Computed values

Q: What does r²SCAN with semicore states give for an O atom (bonded to 2 Ga and 1 Zn at 1.82 to 1.98 Å) in amorphous InGaZnO4 (defect-free, quenched sample 2) (remark: such values missed their lab check; a learned potential made the glass)?
A: The quadrupole coupling C_Q of ¹⁷O is 4.71 MHz.

Q: What does HSE06 on r²SCAN geometries give for an O atom (bonded to 1 In and 3 Ga at 1.88 to 2.15 Å) in amorphous oxide of In and Ga in the atomic ratio 1:1 (melt-quench model no. 1, without defects) (remark: such values missed their lab check; a learned potential made the glass)?
A: The quadrupole coupling C_Q of ¹⁷O is -2.63 MHz.

Q: What does HSE06 on r²SCAN geometries give for an O atom (bonded to 2 In and 1 Ga at 1.83 to 2.14 Å) in amorphous In-Ga-Zn-O (In:Ga:Zn = 2:1:1) (melt-quench model no. 4, without defects) (remark: such values missed their lab check; a learned potential made the glass)?
A: The quadrupole coupling C_Q of ¹⁷O is 6.55 MHz.

Q: What does LAK on r²SCAN geometries give for an O atom (bonded to 2 Ga and 1 Zn; 3.79 Å from the defect) at interstitial H (charge -1; as H on metal; nearest metals Zn at 1.6 Å, In at 2.0 Å, In at 3.3 Å, Ga at 3.4 Å and In at 3.6 Å) in amorphous In-Ga-Zn-O (In:Ga:Zn = 2:2:1) (remark: such values missed their lab check; a learned potential made the glass; usually not the lowest form at this charge; includes a lasting rearrangement of the glass)?
A: The quadrupole coupling C_Q of ¹⁷O is 4.92 MHz.

Task: estimate the HSE06 on r²SCAN geometries result for an O atom (bonded to 3 In and 1 Zn at 1.96 to 2.41 Å) in amorphous In-Ga-Zn oxide (In:Ga:Zn = 5:1:3) (defect-free, quenched sample 4) (remark: such values missed their lab check; a learned potential made the glass).
Answer: quadrupole coupling C_Q of ¹⁷O 3.08 MHz

Task: estimate the r²SCAN with semicore states result for an O atom (bonded to 4 In at 2.13 to 2.21 Å) in amorphous In2O3 (defect-free, quenched sample 2) (remark: such values missed their lab check; a learned potential made the glass; the sign means little, as η is near 1).
Answer: quadrupole coupling C_Q of ¹⁷O -2.10 MHz

Q: What does LAK on r²SCAN geometries give for an O atom (bonded to 4 Zn; 3.68 Å from the defect) at interstitial H (charge -1; as H on metal; nearest metals Zn at 1.7 Å, Zn at 1.8 Å, In at 2.7 Å, Zn at 2.7 Å and Zn at 2.9 Å) in amorphous oxide of In and Zn in the atomic ratio 1:3 (remark: such values missed their lab check; a learned potential made the glass; usually not the lowest form at this charge)?
A: The quadrupole coupling C_Q of ¹⁷O is 3.06 MHz.

Q: What does LAK on r²SCAN geometries give for an O atom (bonded to 1 In, 2 Ga and 1 Zn; 3.42 Å from the defect) at an O vacancy holding two H (charge 0; as two H on metals; the missing O was bonded to 2 In and 1 Ga; nearest metals In at 1.8 Å, Ga at 2.1 Å, In at 2.4 Å, Ga at 3.1 Å and Zn at 3.4 Å) in amorphous In-Ga-Zn-O (In:Ga:Zn = 3:1:2) (remark: such values missed their lab check; a learned potential made the glass; includes a lasting rearrangement of the glass)?
A: The quadrupole coupling C_Q of ¹⁷O is 3.27 MHz.

Task: estimate the DFT (r2SCAN) result for an O atom (bonded to 2 In, 1 Ga and 1 Zn; 3.99 Å from the defect) at an O vacancy (charge +2; the missing O was bonded to 1 In, 1 Ga and 2 Zn; nearest metals Zn at 2.4 Å, In at 2.4 Å, Zn at 2.6 Å, Ga at 2.8 Å and Ga at 3.6 Å) in amorphous In-Ga-Zn-O (In:Ga:Zn = 1:1:2) (remark: such values missed their lab check; a learned potential made the glass; includes a lasting rearrangement of the glass).
Answer: quadrupole coupling C_Q of ¹⁷O 2.63 MHz and field-gradient asymmetry η 0.72

Q: What does LAK on r²SCAN geometries give for an O atom (bonded to 3 Ga at 1.83 to 1.95 Å) in amorphous oxide of Ga and Zn in the atomic ratio 5:1 (melt-quench model no. 2, without defects) (remark: such values missed their lab check; a learned potential made the glass)?
A: The quadrupole coupling C_Q of ¹⁷O is 4.13 MHz.

Q: What does LAK on r²SCAN geometries give for an O atom (bonded to 3 In; 2.87 Å from the defect) at interstitial H (charge -1; as H on metal; nearest metals In at 1.8 Å, In at 2.0 Å, Ga at 3.3 Å, Ga at 3.4 Å and Ga at 3.5 Å) in amorphous In-Ga oxide (In:Ga = 3:1) (remark: such values missed their lab check; a learned potential made the glass; usually not the lowest form at this charge; includes a lasting rearrangement of the glass)?
A: The quadrupole coupling C_Q of ¹⁷O is 4.01 MHz.

Q: What does HSE06 on r²SCAN geometries give for an O atom (bonded to 4 In; 3.99 Å from the defect) at interstitial H (charge +1; as a hydroxyl; nearest metals In at 2.5 Å, In at 2.8 Å, In at 2.9 Å, In at 3.1 Å and In at 3.1 Å) in amorphous In-Ga-Zn-O (In:Ga:Zn = 3:1:1) (remark: such values missed their lab check; a learned potential made the glass)?
A: The quadrupole coupling C_Q of ¹⁷O is 2.18 MHz.

Q: What does r²SCAN with semicore states give for an O atom (bonded to 3 In and 1 Ga at 1.87 to 2.49 Å) in amorphous In-Ga-Zn-O (In:Ga:Zn = 10:1:1) (melt-quench model no. 4, without defects) (remark: such values missed their lab check; a learned potential made the glass)?
A: The quadrupole coupling C_Q of ¹⁷O is 2.95 MHz.

Q: What does LAK on r²SCAN geometries give for an O atom (bonded to 3 In; 3.99 Å from the defect) at interstitial H (charge +1; as a hydroxyl; nearest metals Zn at 2.4 Å, In at 2.5 Å, Zn at 2.6 Å, In at 2.7 Å and Ga at 3.0 Å) in amorphous In-Ga-Zn-O (In:Ga:Zn = 4:2:3) (remark: such values missed their lab check; a learned potential made the glass)?
A: The quadrupole coupling C_Q of ¹⁷O is 4.29 MHz.

Task: estimate the LAK on r²SCAN geometries result for an O atom (bonded to 3 In at 2.07 to 2.11 Å) in amorphous In-Zn oxide (In:Zn = 2:1) (defect-free, quenched sample 2) (remark: such values missed their lab check; a learned potential made the glass).
Answer: quadrupole coupling C_Q of ¹⁷O 2.42 MHz

Task: estimate the LAK on r²SCAN geometries result for an O atom (bonded to 1 In, 1 Ga and 2 Zn; 2.68 Å from the defect) at an O vacancy (charge +2; the missing O was bonded to 1 In, 1 Ga and 1 Zn; nearest metals Zn at 2.1 Å, Ga at 2.7 Å, In at 2.9 Å, Zn at 3.4 Å and Ga at 3.5 Å) in amorphous In-Ga-Zn-O (In:Ga:Zn = 1:2:1) (remark: such values missed their lab check; a learned potential made the glass; includes a lasting rearrangement of the glass; the sign means little, as η is near 1).
Answer: quadrupole coupling C_Q of ¹⁷O -2.16 MHz